Computed values

Q: What does r²SCAN+rVV10 give for C12H18O4 (space group Cc)?
A: The electron effective mass is 19.00 mₑ.

Task: estimate the r²SCAN+rVV10 result for PdSe2Cl2 (space group C2/m).
Answer: electron effective mass 1.30 mₑ

Task: estimate the r²SCAN+rVV10 result for SrSn2Se3 (space group P-3m1).
Answer: electron effective mass 0.23 mₑ

Q: What does r²SCAN+rVV10 give for AgSnSbSe3 (space group P2_1/m)?
A: The electron effective mass is 0.28 mₑ.

Q: What does r²SCAN+U give for Fe2TiO4 (space group C2/c)?
A: The electron effective mass is 1.60 mₑ.

Task: estimate the r²SCAN+rVV10 result for C14H14CdCl2N2O4 (space group P-1).
Answer: electron effective mass 4.30 mₑ

Task: estimate the DFT-r2SCAN result for BaPdMoO6 (space group P312).
Answer: electron effective mass 3.40 mₑ

Task: estimate the DFT-r2SCAN result for Ag2Bi2S3Cl2 (space group P-1).
Answer: electron effective mass 0.87 mₑ

Q: What does r²SCAN+rVV10 give for NH4VO2(SO4)·3H2O (space group P2_1)?
A: The electron effective mass is 5.50 mₑ.

Task: estimate the DFT-r2SCAN result for Cs3NaCr2O8 (space group P-3m1).
Answer: electron effective mass 6.90 mₑ

Task: estimate the DFT-r2SCAN result for CdTi(PO4)2 (space group C2/m).
Answer: electron effective mass 3.60 mₑ

Task: estimate the r²SCAN+rVV10 result for Sr4AsCl5 (space group C2/m).
Answer: electron effective mass 1.00 mₑ

Task: estimate the r²SCAN+U result for NaUO(PO4) (space group C2/c).
Answer: electron effective mass 7.90 mₑ

Task: estimate the r²SCAN+rVV10 result for RbTlAl2Cl8 (space group R-3).
Answer: electron effective mass 0.73 mₑ

Q: What does DFT-r2SCAN give for K3Sb2(NO3)2F7 (space group C2/m)?
A: The electron effective mass is 3.30 mₑ.

Q: What does r²SCAN+U+rVV10 give for K2GaTiCl6 (space group P-1)?
A: The electron effective mass is 11.00 mₑ.

Task: estimate the DFT-r2SCAN result for NaSrVS4 (space group P21/m).
Answer: electron effective mass 1.40 mₑ

Q: What does r²SCAN+rVV10 give for Cs2TaBr5Cl (space group I4mm)?
A: The electron effective mass is 1.90 mₑ.

Task: estimate the r²SCAN+rVV10 result for C7H20Cl3CoN4O5 (space group Pc).
Answer: electron effective mass 10.00 mₑ

Task: estimate the r²SCAN+rVV10 result for BaCuCrTe3 (space group P2_1/m).
Answer: electron effective mass 1.60 mₑ

Task: estimate the DFT-r2SCAN result for Bi2(SeO4)(TeO3)2 (space group C2/c).
Answer: electron effective mass 1.80 mₑ

As measured, SiO2 (amorphous) has an electron mass of 0.5 m_e (film, tunnelling effective mass, thermally grown thin oxide, Fowler-Nordheim tunnelling).
Task: estimate the DFT-r2SCAN result for stishovite (silica) (space group P4_2/mnm).
Answer: electron effective mass 0.45 mₑ

Task: estimate the r²SCAN+rVV10 result for CuC3N2H4Cl3 (space group P-1).
Answer: electron effective mass 11.00 mₑ

Q: What does r²SCAN+rVV10 give for CsRbCu2ZrSe4 (space group P2)?
A: The electron effective mass is 0.66 mₑ.

Q: What does r²SCAN+rVV10 give for NaAgHgBr4 (space group Imma)?
A: The electron effective mass is 0.27 mₑ.

Task: estimate the DFT-r2SCAN result for La2PH3 (space group P-3m1).
Answer: electron effective mass 0.36 mₑ

Task: estimate the DFT-r2SCAN result for Na2CuP2O7 (space group P2_1/c).
Answer: electron effective mass 8.90 mₑ

Task: estimate the DFT-r2SCAN result for Ba2SmOsO6 (space group Fm-3m).
Answer: electron effective mass 0.73 mₑ

Task: estimate the DFT-r2SCAN result for NaLaGa4S8 (space group Fddd).
Answer: electron effective mass 0.75 mₑ

Task: estimate the r²SCAN+U+rVV10 result for RbCoInCl6 (space group C2).
Answer: electron effective mass 7.80 mₑ

Q: What does DFT-r2SCAN give for Sr4Nb2O9 (space group P-1)?
A: The electron effective mass is 1.40 mₑ.

Q: What does r²SCAN+rVV10 give for KCaBeBr5 (space group C2/c)?
A: The electron effective mass is 0.46 mₑ.